Sc3InO6 in R3; SevenNet-0 (machine-learned potential); average volume per atom: 12.3 A^3/atom
V2O2Se in I41md, P = 3 GPa; rSCAN (remark: doubtful); average volume per atom: 14.8 A^3/atom